First-principles data

r²SCAN+rVV10 gives Hg5TeSe4 (P3m1) a rigidity modulus of 12 GPa and a tensile modulus of 32 GPa. r²SCAN gives Gd3Al2 (P42/mnm) a rigidity modulus of 39 GPa and a tensile modulus of 95 GPa.